First-principles data

MnRuIrGe (F$\bar{4}$3m, #216), (110)-oriented surface, 6.3 Å thick / r2SCAN+rVV10 / surface energy γ: 2.20 J/m^2
Hf$_{2}$InC MAX phase (P6$_{3}$/mmc, #194), point defect C$_{\mathrm{i}}$ (q = 0), 32-atom supercell, referenced to the pure elements / PBEsol / energy of formation: 2.56 eV
V$_{3}$Mo$_{2}$Ru (Cmmm, #65), (010)-oriented surface, 6.4 Å thick / r2SCAN / surface energy γ: 2.99 J/m^2
ScCoTiSi2 (C2/m), Mn substituting for Co, 1 in 6 / TM (remark: doubtful: it includes the strain energy of another functional's geometry) / substitution energy: 0.71 eV
FeNi$_{3}$B$_{2}$ (Fmm2, #42) / PBEsol / mass density: 8.171 g/cm3 / ⟨d$_{NN}$⟩: 2.111 Å / unit-cell parameter a: 4.175 Å / b: 7.050 Å / lattice parameter c: 7.002 Å / average bond length from Fe to its 15 closest atoms: 2.451 Å
FrInO2 (I-42d), (110) surface, 11.2 Å film / MS-PBEl / CBM depth below vacuum: 2.51 eV
V$_{3}$Mo (Immm, #71), (100)-oriented surface, 9.0 Å thick / HSE06 / N(E) within ~0.2 eV of E$_{F}$: 0.933 states/eV per atom
AlB2-type VB2 (P6/mmm), La substituting for V, 1 in 8 / r2SCAN+SOC / N(E) within ~0.4 eV of E$_{F}$: 0.451 states/eV per atom
Zr$_{2}$Si (P$\bar{6}$2m, #189), (10$\bar{1}$0)-oriented surface, 6.3 Å thick / AM05 (remark: doubtful: it includes the strain energy of another functional's geometry) / surface energy γ: 2.27 J/m^2
Mg2Sc2Pd (I4/mmm), (110) surface, 9.2 Å film / optB88-vdW (remark: doubtful: it includes the strain energy of another functional's geometry) / surface energy γ: 1.19 J/m^2
TiSnS$_{4}$ (P2$_{1}$/c, #14), (001)-oriented surface, 9.1 Å thick / N12 / calculated smallest valence-to-conduction band gap at the same k-point: 0.389 eV
Ti$_{3}$Ir$_{2}$Sn$_{3}$ (P$\bar{6}$2m, #189), point defect W$_{\mathrm{Ti}}$, 1 out of 9 / rev-vdW-DF2 (remark: doubtful: the average over energy may be far from the value at the Fermi level itself, and can even change the other way) / N(E) within ~0.4 eV of E$_{F}$: 0.700 states/eV per atom